{"compound": "an isolated pair of neutral Br and Zr atoms", "system": "lowest electronic state found, relative to the separate atoms", "method": "scalar-relativistic MP2", "remark": "not checked against measurements", "interatomic potential energy U(r) at r = 0.9 Å [eV]": 272.9, "interatomic potential energy U(r) at r = 1 Å [eV]": 180.1, "interatomic potential energy U(r) at r = 1.1 Å [eV]": 120.0, "interatomic potential energy U(r) at r = 1.2 Å [eV]": 80.14, "interatomic potential energy U(r) at r = 1.3 Å [eV]": 53.29, "interatomic potential energy U(r) at r = 1.4 Å [eV]": 34.51}